Task: estimate the HSE06+D3(BJ) result for As3 Ga2 In1 (P63mc, #186).
Answer: computed min. direct gap 0.389 eV

Q: What does PBEsol give for Pd1 Pt1 Te4 (C2/m, #12) (-0.8% biaxial strain in the (001) plane)?
A: The electronic density of states near the Fermi level (within about 0.2 eV) is 0.451 states/eV per atom, the E(ε) − E(0) is 0.982 meV atom⁻¹ and the average of the two in-plane principal stresses (tension taken as positive) is -0.836 GPa.

Q: What does HSE06 give for AlInN2 (P3m1) (on the lattice of AlGaN2)?
A: The computed band-gap energy is 2.80 eV.
As measured, Al0.5In0.5N (alloy, wurtzite, P63mc) has an optical gap of 2.56 eV (film, sputtered on sapphire, degenerate n-type 10^20-10^21 cm-3, Burstein-Moss shifted).

Q: What does rev-vdW-DF2 give for Cl4 Fe1 Ni1 (C2/m, #12) (-0.8% uniaxial strain along [010])?
A: The cell length a is 11.65 Å, the b is 3.441 Å, the lattice parameter c is 6.072 Å, the ρ_calc is 3.553 g cm⁻³, the average nearest-neighbor distance is 2.406 Å and the minimum distance from Cl to its nearest neighbors is 2.395 Å.

Q: What does PBE give for Fe2 O4 Pb1 (Cc, #9) (+2.25% shear strain between [010] and [001])?
A: The largest local spin magnetic moment μ_spin is 3.527 μ_B, the E(ε) − E(0) is 0.376 meV atom⁻¹ and the shear stress σs is 0.308 GPa.

Task: estimate the PW91 result for rock-salt niobium(III) nitride.
Answer: formation energy from the elements -1.03 eV per atom
Measurements on NbN (phase not stated) find a formation enthalpy of -236.4 kJ/mol (298.15 K).

Task: estimate the rVV10 result for Bi1 Sb1 Se3 (C2/m, #12).
Answer: volume per atom 29.2 Å³/atom

Task: estimate the PBEsol result for a sheet of HfSn3S8.
Answer: directionally averaged hole effective mass (harmonic mean) 0.341 m0

Q: What does PBE give for B1 Mo2 Ni1 (I-4, #82)?
A: The formation energy from the elements is -0.21 eV per atom.

Task: estimate the r2SCAN result for Sn3 Zn1 (P63/mmc, #194).
Answer: ρ_calc 7.148 g cm⁻³, average nearest-neighbor distance 3.180 Å, cell length a 6.370 Å, lattice parameter c 5.574 Å and ⟨d⟩ from the Sn site to its 12 NNs 3.262 Å

Q: What does PBEsol give for ordered In0.5Ga0.5P0.75As0.25 (Pmm2, #25)?
A: The electron band mass is 0.05 m0.

Q: What does revPBE give for Hf1 Mo1 N2 (P-6m2, #187) (+2% biaxial strain in the (0001) plane)?
A: The electronic density of states near the Fermi level (within about 0.2 eV) is 0.658 states/eV per atom.

Task: estimate the AM05 result for La2 O4 Pt1 (I4/mmm, #139).
Answer: computed band-gap energy 0.00 eV

Task: estimate the LDA result for Pt6 Si5 (P21/m, #11) (-2% uniaxial strain along [010]).
Answer: electronic density of states near the Fermi level (within about 0.4 eV) 0.164 states/eV per atom

Q: What does PBEsol give for O5 Ti1 W1 (Pmn21, #31) (-1% biaxial strain in the (010) plane)?
A: The E(ε) − E(0) is 3.427 meV atom⁻¹ and the average of the two in-plane principal stresses (tension taken as positive) is -3.938 GPa.

Q: What does PBEsol give for Al2 In1 O6 Sc1 (R3, #146)?
A: The volume per atom is 10.0 Å³/atom.